Simulation summary

At the LAK on r²SCAN geometries level, an In atom (neighbours O at 2.10, 2.10, 2.13 and 2.14 Å; H at 2.06 Å; nearest metal Zn at 3.05 Å; 2.06 Å from the defect) at interstitial H (charge 0; as H on metal; nearest metals Zn at 1.8 Å, In at 2.1 Å, In at 2.7 Å, Ga at 3.2 Å and In at 3.5 Å) in amorphous InGaZnO4 cooled from the melt at 270 K/ps (remark: a learned potential made the glass; the structure isn't a minimum in HSE06; the isotropic part lacks core polarization; this form is never the stable one in HSE06) shows a ¹¹⁵In hyperfine tensor average (Axx + Ayy + Azz)/3 of -230 MHz, a principal value of A(¹¹⁵In) with the smallest magnitude of -195 MHz, a ¹¹⁵In hyperfine interaction along the principal axis of second-strongest coupling of -245 MHz and a largest-magnitude principal value of the ¹¹⁵In hyperfine tensor of -251 MHz.